1. Y6AsN2S2 (space group No. 12), scandium replacing yttrium (site 1 of 2), 1 of 24 replaced: r2SCAN ΔE_sub 0.29 eV
2. Ta6Co7 (space group No. 166): EAM (force field) C44 33.48 GPa, VRH Poisson's ratio 0.364, polycrystalline P-wave velocity 4.168 km s⁻¹, transverse sound velocity v_t of the polycrystalline aggregate 1.925 km s⁻¹, Debye temperature Θ_D from the average sound velocity 268.0 K
3. Ir2Co2PtAl5 (space group C2/m), neutral Pt-on-Ir antisite, 30-atom cell, from the pure elements: HSE06 (remark: doubtful: it includes the strain energy of another functional's geometry) defect formation enthalpy ΔH_f -0.04 eV
4. Sn3Si7 (space group No. 44), neutral silicon vacancy defect (site 1 of 7), simulation box of 30 atoms: PBEsol DOS near E_F (about ±0.4 eV) 0.219 states/eV per atom
5. Ni12P5 (space group No. 2), neutral nickel-on-phosphorus antisite (10-fold site), simulation box of 34 atoms: r2SCAN mean radial displacement of the defect's first coordination shell (positive outward) 0.060 angstrom, largest displacement of a host atom 0.452 angstrom
6. cesium hexafluorotitanate (Cs2TiF6) (space group No. 225), vanadium replacing titanium, 1 of 4 replaced: r2SCAN cell length a 9.022 angstrom, average bond length at the dopant site (6 nearest neighbors) 1.848 angstrom, change in average atomic volume -0.386 %
7. TaNb12Sb3 (space group No. 47): r2SCAN DOS near E_F (about ±0.4 eV) 0.714 states/eV per atom
8. RhCo2Pt (space group No. 123), neutral interstitial hydrogen, simulation box of 32 atoms: optPBE-vdW DOS near E_F (about ±0.4 eV) 1.355 states/eV per atom, spin polarization near the Fermi level -29.64 %, total spin magnetic moment of the cell 36.57 μ_B, largest local spin magnetic moment μ_spin 1.813 μ_B
9. SrRuFeO6 (space group No. 149): WC (remark: doubtful) largest local spin magnetic moment μ_spin 1.828 μ_B
10. InAsF6 (space group No. 148), (11-20) slab, d_slab = 11.4 Å: HISS+SOC calculated electronic band gap 5.27 eV
11. CaPdAu (space group No. 12): r2SCAN cell length a 9.553 angstrom, b lattice parameter 5.527 angstrom, unit-cell edge length c 5.548 angstrom
12. FeCo3Ga2 (space group No. 123), (110) slab, d_slab = 6.0 Å: HSE12s (remark: doubtful: it includes the strain energy of another functional's geometry) specific surface energy 1.02 J/m2
13. Hf4NbC5 (space group No. 12), zirconium replacing hafnium (site 1 of 2), 1 of 12 replaced: r2SCAN DOS near E_F (about ±0.4 eV) 0.196 states/eV per atom
14. Ca4MgAg5 (space group P4/mmm), Hf substituting for Ca (8-fold site), 1 in 16: r2SCAN+SOC (remark: doubtful: it includes the strain energy of another functional's geometry) ΔE_sub 1.05 eV
15. CoTeBr (space group No. 59): r2SCAN largest local spin magnetic moment μ_spin 0.340 μ_B
16. Ti2Rh3Cu (space group No. 164), (10-10) slab, d_slab = 11.1 Å: r2SCAN+SOC DOS near E_F (about ±0.2 eV) 0.589 states/eV per atom